{"formula": "low-density amorphous InGaZnO4 (4.75 g/cm³)", "case": "Ga atom (with a share of the trapped electrons; neighbours O at 1.84, 1.89 and 1.92 Å; nearest metal In at 2.62 Å; 3.68 Å from the defect) at interstitial H (charge -1; as a hydroxyl; nearest metals Ga at 2.4 Å, Zn at 2.5 Å, In at 2.5 Å, Zn at 3.0 Å and In at 3.0 Å)", "xc": "DFT (r2SCAN)", "remark": "a learned potential made the glass; it may ionize in a larger cell; metals trap two of the electrons, and in HSE06 such forms are almost never as stable as charge +1", "defect-induced increase in the s-electron population of the atom's sphere": 0.11}
{"formula": "indium zinc oxide (amorphous, 1 In per 5 Zn)", "case": "In atom (with a share of the trapped electrons; neighbours O at 2.09, 2.19 and 2.22 Å; nearest metal Zn at 2.75 Å; 2.31 Å from the defect) at interstitial H (charge -1; as a hydroxyl; nearest metals In at 2.3 Å, Zn at 2.4 Å, Zn at 2.5 Å, Zn at 2.5 Å and Zn at 2.6 Å)", "xc": "DFT (r2SCAN)", "remark": "a learned potential made the glass; metals trap two of the electrons, and in HSE06 such forms are almost never as stable as charge +1", "defect-induced increase in the s-electron population of the atom's sphere": 0.15}
{"formula": "a-In–Ga–Zn–O with cation ratio In:Ga:Zn = 1:3:2", "case": "Ga atom (with a share of the trapped electrons; neighbours O at 1.84, 1.85 and 1.87 Å; nearest metal In at 2.70 Å; 1.59 Å from the defect) at an O vacancy (charge 0; the missing O was bonded to 2 In and 1 Ga; nearest metals Ga at 1.6 Å, In at 1.7 Å, In at 2.2 Å, Zn at 2.7 Å and Ga at 2.7 Å)", "xc": "DFT (r2SCAN)", "remark": "a learned potential made the glass", "defect-induced increase in the s-electron population of the atom's sphere": 0.08}
{"formula": "a-In–Ga–Zn–O with cation ratio In:Ga:Zn = 1:4:1", "case": "Ga atom (with a share of the trapped electrons; neighbours O at 1.91, 1.94, 1.96 and 2.17 Å; nearest metal Ga at 2.96 Å; 1.65 Å from the defect) at an O vacancy (charge 0; the missing O was bonded to 3 Ga; nearest metals Ga at 1.5 Å, Ga at 1.7 Å, Ga at 2.3 Å, Ga at 3.1 Å and Zn at 3.1 Å)", "xc": "DFT (r2SCAN)", "remark": "a learned potential made the glass", "defect-induced increase in the s-electron population of the atom's sphere": 0.05}
{"formula": "amorphous In-Ga-Zn oxide (In:Ga:Zn = 2:1:1)", "case": "In atom (with a share of the trapped electrons; neighbours O at 2.21, 2.23, 2.28 and 2.49 Å; nearest metal Zn at 2.86 Å; 4.08 Å from the defect) at interstitial H (charge -1; as a hydroxyl; nearest metals Ga at 2.3 Å, Ga at 2.4 Å, Zn at 2.6 Å, Zn at 2.6 Å and Zn at 2.6 Å)", "xc": "DFT (r2SCAN)", "remark": "a learned potential made the glass; it may ionize in a larger cell; metals trap two of the electrons, and in HSE06 such forms are almost never as stable as charge +1", "defect-induced increase in the s-electron population of the atom's sphere": 0.21}
{"formula": "amorphous In-Ga-Zn oxide (In:Ga:Zn = 4:2:3)", "case": "In atom (with a share of the trapped electrons; neighbours O at 2.10, 2.18, 2.21 and 2.22 Å; nearest metal Ga at 2.91 Å; 4.66 Å from the defect) at interstitial H (charge -1; as a hydroxyl; nearest metals Ga at 2.4 Å, Zn at 2.5 Å, Ga at 2.8 Å, Ga at 2.9 Å and In at 3.0 Å)", "xc": "DFT (r2SCAN)", "remark": "a learned potential made the glass; it may ionize in a larger cell; metals trap two of the electrons, and in HSE06 such forms are almost never as stable as charge +1; includes a lasting rearrangement of the glass", "defect-induced increase in the s-electron population of the atom's sphere": 0.09}
{"formula": "amorphous In-Ga-Zn oxide (In:Ga:Zn = 4:1:1)", "case": "Ga atom (with a share of the trapped electrons; neighbours O at 1.90, 1.92 and 1.97 Å; nearest metal Ga at 2.80 Å; 1.55 Å from the defect) at an O vacancy (charge 0; the missing O was bonded to 2 In and 2 Ga; nearest metals Ga at 1.5 Å, Ga at 1.7 Å, In at 2.3 Å, In at 2.4 Å and Ga at 3.4 Å)", "xc": "DFT (r2SCAN)", "remark": "a learned potential made the glass; the structure isn't a minimum in HSE06", "defect-induced increase in the s-electron population of the atom's sphere": 0.09}
{"formula": "amorphous In-Ga-Zn oxide (In:Ga:Zn = 3:1:1)", "case": "Ga atom (with a share of the trapped electrons; neighbours O at 1.87, 1.91 and 1.92 Å; nearest metal In at 2.66 Å; 1.61 Å from the defect) at an O vacancy (charge 0; the missing O was bonded to 3 In and 1 Ga; nearest metals Ga at 1.6 Å, In at 1.8 Å, In at 2.4 Å, In at 2.7 Å and In at 3.4 Å)", "xc": "DFT (r2SCAN)", "remark": "a learned potential made the glass", "defect-induced increase in the s-electron population of the atom's sphere": 0.12}
{"formula": "a-In–Ga–Zn–O with cation ratio In:Ga:Zn = 2:2:1", "case": "Ga atom (with a share of the trapped electrons; neighbours O at 1.92, 1.95 and 2.05 Å; nearest metal In at 2.72 Å; 3.22 Å from the defect) at interstitial H (charge -1; as a hydroxyl; nearest metals Zn at 2.6 Å, In at 2.7 Å, In at 2.8 Å, In at 3.0 Å and Ga at 3.2 Å)", "xc": "DFT (r2SCAN)", "remark": "a learned potential made the glass; metals trap two of the electrons, and in HSE06 such forms are almost never as stable as charge +1; includes a lasting rearrangement of the glass", "defect-induced increase in the s-electron population of the atom's sphere": 0.20}
{"formula": "amorphous In-Ga-Zn oxide (In:Ga:Zn = 2:1:2)", "case": "In atom (with a share of the trapped electrons; neighbours O at 2.17, 2.24, 2.24 and 2.30 Å; nearest metal Zn at 2.71 Å; 3.9 Å from the defect) at interstitial H (charge -1; as a hydroxyl; nearest metals In at 2.6 Å, Zn at 2.7 Å, In at 2.7 Å, In at 2.7 Å and In at 2.8 Å)", "xc": "DFT (r2SCAN)", "remark": "a learned potential made the glass; it may ionize in a larger cell; metals trap two of the electrons, and in HSE06 such forms are almost never as stable as charge +1; includes a lasting rearrangement of the glass", "defect-induced increase in the s-electron population of the atom's sphere": 0.16}
{"formula": "a-In–Ga–Zn–O with cation ratio In:Ga:Zn = 3:1:2", "case": "In atom (with a share of the trapped electrons; neighbours O at 2.24, 2.24, 2.26, 2.26 and 2.30 Å; nearest metal In at 3.07 Å; 1.87 Å from the defect) at an O vacancy (charge 0; the missing O was bonded to 3 In; nearest metals In at 1.3 Å, In at 1.9 Å, In at 2.6 Å, In at 3.6 Å and Zn at 3.8 Å)", "xc": "DFT (r2SCAN)", "remark": "a learned potential made the glass", "defect-induced increase in the s-electron population of the atom's sphere": 0.07}
{"formula": "glassy Ga2O3", "case": "Ga atom (with a share of the trapped electrons; neighbours O at 1.91, 1.93 and 2.10 Å; nearest metal Ga at 2.48 Å; 3.69 Å from the defect) at interstitial H (charge -1; as a hydroxyl; nearest metals Ga at 2.4 Å, Ga at 2.7 Å, Ga at 3.6 Å, Ga at 3.7 Å and Ga at 3.7 Å)", "xc": "DFT (r2SCAN)", "remark": "a learned potential made the glass; metals trap two of the electrons, and in HSE06 such forms are almost never as stable as charge +1", "defect-induced increase in the s-electron population of the atom's sphere": 0.18}
{"formula": "glassy In2O3", "case": "In atom (with a share of the trapped electrons; neighbours O at 2.12, 2.17, 2.20 and 2.26 Å; nearest metal In at 3.04 Å; 4.05 Å from the defect) at interstitial H (charge -1; as a hydroxyl; nearest metals In at 2.6 Å, In at 2.7 Å, In at 2.8 Å, In at 2.9 Å and In at 2.9 Å)", "xc": "DFT (r2SCAN)", "remark": "a learned potential made the glass; it may ionize in a larger cell; metals trap two of the electrons, and in HSE06 such forms are almost never as stable as charge +1; includes a lasting rearrangement of the glass", "defect-induced increase in the s-electron population of the atom's sphere": 0.08}
{"formula": "a-In–Ga–Zn–O with cation ratio In:Ga:Zn = 1:1:4", "case": "Zn atom (with a share of the trapped electrons; neighbours O at 1.96, 2.00 and 2.08 Å; nearest metal Zn at 2.58 Å; 5.12 Å from the defect) at interstitial H (charge -1; as a hydroxyl; nearest metals Zn at 2.5 Å, In at 2.5 Å, Zn at 2.6 Å, Zn at 2.6 Å and In at 2.7 Å)", "xc": "DFT (r2SCAN)", "remark": "a learned potential made the glass; it may ionize in a larger cell; metals trap two of the electrons, and in HSE06 such forms are almost never as stable as charge +1; includes a lasting rearrangement of the glass", "defect-induced increase in the s-electron population of the atom's sphere": 0.06}